Calculated properties

Within ωB97M-V/SMD//B3LYP-D4, the first transition state in the aqueous oxidation of the Si-P bond of SiH2(OH)-PH2 (a cluster model of phosphorus-doped silicon) by H2O2 with F⁻ (3 further explicit waters, etchant at 1 mol/L, its parts already together, multistep oxidation; at this point: Si-O forms and H transfer) is found to have a WBI(Si–P_leaving) of 0.92, an IAO partial charge of the central Si of 1.02 e, a net atomic charge of the leaving P from IAO population analysis of -0.21 e and a Wiberg bond index (WBI) for the incipient Si–O bond of 0.30.